Computed values

Q: What does PET-OMat-S (machine-learned potential) give for neutral titanium on the silicon site (Ti(Si)) (3-fold site) in TiCoScSi2 (space group C2/m) (relative to the pure elements, supercell of 30 atoms)?
A: The defect formation energy is 2.00 eV.

Q: What does HISS give for Zr substituting for Sc (next to 5 As and 1 Te) in Sc4As3Te (space group Cmmm) (1 in 16)?
A: The mean density of states in a window of roughly ±0.4 eV centred on EF is 0.247 states/eV per atom.

Task: estimate the DFT-PBEsol result for a chlorine-on-tellurium substitution (Cl(Te)) in CuZr6Te2 (space group P31m) (1 out of 12).
Answer: mean density of states in a window of roughly ±0.4 eV centred on EF 0.715 states/eV per atom

Q: What does r²SCAN+D3(BJ)-ATM give for a barium-on-lutetium substitution (Ba(Lu)) in scheelite-type VLuO4 (space group I4_1/a) (1 out of 4)?
A: The substitution energy is 5.21 eV.

Q: What does DFT-HSE06 give for Cd3SeTe2 (space group P2)?
A: The calculated widest DOS gap near the Fermi level EF is 1.368 eV and the calculated E_gap (HOMO-LUMO) is 1.368 eV.

Task: estimate the DFT (LDA) result for a neutral molybdenum vacancy (V(Mo)) (next to 2 Mo, 5 Se and 1 Te) in Mo2Se3Te (space group Pm) (relative to the pure elements, supercell of 24 atoms) (remark: doubtful: it includes the strain energy of another functional's geometry).
Answer: defect formation energy 2.87 eV

Task: estimate the DFT-HSE06 result for a sulfur-on-nitrogen substitution (S(N)) (next to 3 Ti and 3 Zr) in VTi2ZrN4 (space group R-3m) (1 out of 16).
Answer: substitution energy 0.13 eV

Task: estimate the r²SCAN+D3(BJ)-ATM result for a neutral sulfur vacancy (V(S)) (next to 4 Cd and 2 Mg) in Cd2Mg2S3Se (space group Cmmm) (relative to the pure elements, supercell of 32 atoms).
Answer: defect formation energy 3.06 eV

Q: What does DFT-PBEsol give for a neutral Pb-on-Te antisite (site 1 of 2) in Pb3SSeTe (space group P3m1) (36-atom cell) (remark: doubtful)?
A: The total magnetization of the cell is 0.500 Bohr magnetons and the highest spin magnetic moment among all atomic sites is 0.125 Bohr magnetons.

Q: What does SCAN+rVV10 give for a nickel-on-chromium substitution (Ni(Cr)) in MoSi2-type AlCr2 (1 out of 18)?
A: The mean density of states in a window of roughly ±0.4 eV centred on EF is 0.647 states/eV per atom.

Q: What does DFT-PBEsol give for a (001)-oriented GdP5 surface (space group P2_1/m) (film 10.4 angstroms in thickness) (remark: doubtful: the cell's symmetry or starting geometry may have kept it from a lower structure)?
A: The vacuum work function is 3.62 eV.

Task: estimate the DFT-HSE06 result for a (100)-oriented PdSc2Si2 surface (space group P4/mbm) (film 6.3 angstroms in thickness).
Answer: vacuum work function 3.77 eV